Computed values

amorphous InGaZnO4 of low density (5.53 g/cm³), In atom (bonded to 5 O at 2.05 to 2.30 Å), defect-free, quenched sample 2
functional: HSE06 on r2SCAN geometries
remark: such values missed their lab check, which had only other elements; a learned potential made the glass
indium-115 quadrupolar coupling C_Q: -221 MHz